{"compound": "amorphous gallium zinc oxide with an atomic Ga:Zn ratio of 5:1", "system": "Ga atom (bonded to 4 O at 1.82 to 1.89 Å), defect-free, quenched sample 3", "method": "HSE06 on r2SCAN geometries", "remark": "such values missed their lab check; a learned potential made the glass", "quadrupole coupling C_Q of ⁷¹Ga [MHz]": -17.4}
{"compound": "amorphous gallium zinc oxide with an atomic Ga:Zn ratio of 2:1", "system": "Ga atom (bonded to 4 O at 1.81 to 1.87 Å) (the 2nd highest in coupling of 4 such), defect-free, quenched sample 6", "method": "r2SCAN", "remark": "such values missed their lab check; a learned potential made the glass", "quadrupole coupling C_Q of ⁷¹Ga [MHz]": -13.3, "field-gradient asymmetry η": 0.45}
{"compound": "a-Ga2O3", "system": "Ga atom (bonded to 5 O; 2.54 Å from the defect) at interstitial H (charge -1; as a hydroxyl; nearest metals Ga at 2.5 Å, Ga at 2.5 Å, Ga at 2.7 Å, Ga at 3.2 Å and Ga at 3.2 Å)", "method": "LAK on r2SCAN geometries", "remark": "such values missed their lab check; a learned potential made the glass; metals trap two of the electrons", "quadrupole coupling C_Q of ⁷¹Ga [MHz]": -14.8}
{"compound": "a-InGaZnO (In:Ga:Zn = 1:4:1)", "system": "Ga atom (bonded to 4 O at 1.81 to 1.87 Å) (the 2nd highest in coupling of 3 such), defect-free, quenched sample 6", "method": "HSE06 on r2SCAN geometries", "remark": "such values missed their lab check; a learned potential made the glass; the sign means little, as η is near 1", "quadrupole coupling C_Q of ⁷¹Ga [MHz]": -11.6}
{"compound": "amorphous indium gallium oxide with an atomic In:Ga ratio of 1:2", "system": "Ga atom (bonded to 5 O at 1.83 to 2.11 Å), defect-free, quenched sample 6", "method": "HSE06 on r2SCAN geometries", "remark": "such values missed their lab check; a learned potential made the glass", "quadrupole coupling C_Q of ⁷¹Ga [MHz]": -27.0}
{"compound": "a-InGaZnO (In:Ga:Zn = 2:3:1)", "system": "Ga atom (bonded to 4 O; 2.78 Å from the defect) at an O vacancy holding one H (charge -1; as H on metal; the missing O was bonded to 3 In and 1 Ga; nearest metals Ga at 2.0 Å, In at 2.3 Å, In at 2.3 Å, In at 2.4 Å and Ga at 2.8 Å)", "method": "HSE06 on r2SCAN geometries", "remark": "such values missed their lab check; a learned potential made the glass; it may ionize in a larger cell; metals trap two of the electrons, and in HSE06 such forms are almost never as stable as charge +1; includes a lasting rearrangement of the glass", "quadrupole coupling C_Q of ⁷¹Ga [MHz]": -12.4}
{"compound": "amorphous indium gallium oxide with an atomic In:Ga ratio of 1:5", "system": "Ga atom (bonded to 6 O; 3.93 Å from the defect) at an O vacancy (charge +2; the missing O was bonded to 3 Ga; nearest metals Ga at 1.6 Å, Ga at 2.0 Å, Ga at 2.1 Å, In at 2.9 Å and Ga at 3.6 Å)", "method": "HSE06 on r2SCAN geometries", "remark": "such values missed their lab check; a learned potential made the glass", "quadrupole coupling C_Q of ⁷¹Ga [MHz]": -25.2}
{"compound": "amorphous gallium zinc oxide with an atomic Ga:Zn ratio of 1:1", "system": "Ga atom (bonded to 4 O; 3.77 Å from the defect) at an O vacancy (charge +2; the missing O was bonded to 2 Ga and 1 Zn; nearest metals Ga at 1.7 Å, Ga at 2.0 Å, Zn at 2.3 Å, Ga at 2.6 Å and Ga at 2.7 Å)", "method": "HSE06 on r2SCAN geometries", "remark": "such values missed their lab check; a learned potential made the glass", "quadrupole coupling C_Q of ⁷¹Ga [MHz]": -21.7}